Calculated properties

r²SCAN predicts that Ti8C5 (space group R-3m) has a plasma energy in r2SCAN of 1.92 eV, a resistivity at 300 K of a square wire 8 nm wide in r2SCAN of 78.7 μΩ cm, a phonon-limited resistivity at 77 K by Ziman's formula in r2SCAN of 2.32 μΩ cm, a Drude lifetime of the electrons at 300 K in r2SCAN of 30.5 fs, a rise of the phonon-limited resistivity with temperature at 300 K in r2SCAN of 0.477 % per K and a ratio of the highest to the lowest resistivity by direction in r2SCAN of 1.23.
the bands' velocities (r2SCAN, with PBEsol's spin-orbit correction) gives W7V (space group P4/mmm) a plasma energy in r2SCAN of 5.81 eV.
r²SCAN predicts that MgNd2Ge2 (space group P4/mbm) has a plasma energy in r2SCAN of 2.49 eV, a resistivity at 300 K of a square wire 8 nm wide in r2SCAN of 62.0 μΩ cm, a phonon-limited resistivity at 77 K by Ziman's formula in r2SCAN of 9.19 μΩ cm, a Drude lifetime of the electrons at 300 K in r2SCAN of 14.2 fs, a rise of the phonon-limited resistivity with temperature at 300 K in r2SCAN of 0.357 % per K and a ratio of the highest to the lowest resistivity by direction of 1.47.
the bands' velocities (r2SCAN, with PBEsol's spin-orbit correction) gives CoHf6Sb2 (space group P-62m) a plasma energy in r2SCAN of 3.29 eV.
r²SCAN gives TbPdSb2 (space group P4/nmm) a plasma energy in r2SCAN of 4.62 eV, a resistivity at 300 K of a square wire 8 nm wide in r2SCAN of 49.8 μΩ cm, a phonon-limited resistivity at 77 K by Ziman's formula in r2SCAN of 9.13 μΩ cm, a Drude lifetime of the electrons at 300 K in r2SCAN of 5.3 fs, a rise of the phonon-limited resistivity with temperature at 300 K in r2SCAN of 0.343 % per K and a ratio of the highest to the lowest resistivity by direction of 3.14.
r²SCAN predicts that PtHo4Si3 (space group Pmm2) has a plasma energy in r2SCAN of 2.78 eV, a resistivity at 300 K of a square wire 8 nm wide in r2SCAN of 45.5 μΩ cm, a phonon-limited resistivity at 77 K by Ziman's formula in r2SCAN of 9.27 μΩ cm, a Drude lifetime of the electrons at 300 K in r2SCAN of 11.2 fs, a rise of the phonon-limited resistivity with temperature at 300 K of 0.366 % per K and a ratio of the highest to the lowest resistivity by direction in r2SCAN of 3.53.
r²SCAN predicts that AlHf4C2 (space group Cmcm) has a plasma energy in r2SCAN of 3.61 eV, a resistivity at 300 K of a square wire 8 nm wide in r2SCAN of 27.9 μΩ cm, a phonon-limited resistivity at 77 K by Ziman's formula in r2SCAN of 4.55 μΩ cm, a Drude lifetime of the electrons at 300 K in r2SCAN of 11.5 fs, a rise of the phonon-limited resistivity with temperature at 300 K in r2SCAN of 0.407 % per K and a ratio of the highest to the lowest resistivity by direction of 2.35.
r²SCAN predicts that Pb7Hg4Ba3 (space group C2/m) has a plasma energy in r2SCAN of 2.51 eV, a resistivity at 300 K of a square wire 8 nm wide in r2SCAN of 170.7 μΩ cm, a phonon-limited resistivity at 77 K by Ziman's formula in r2SCAN of 39.02 μΩ cm, a Drude lifetime of the electrons at 300 K of 4.84 fs, a rise of the phonon-limited resistivity with temperature at 300 K in r2SCAN of 0.336 % per K and a ratio of the highest to the lowest resistivity by direction in r2SCAN of 1.56.